| compound | space group | functional | electrons per atom (filled shells, Ce 5d) | band centre from the Fermi level (filled shells, Ce 5d) [eV] | electrons per atom (filled shells, Ce 4f) | band centre from the Fermi level (filled shells, Ce 4f) [eV] | electrons per atom (filled shells, Pu 6d) | band centre from the Fermi level (filled shells, Pu 6d) [eV] |
|---|---|---|---|---|---|---|---|---|
| Pu3Ce4O12 | P-1 | r²SCAN+U | 1.2 | -4.62 | 1.1 | -0.91 | 1.3 | -4.79 |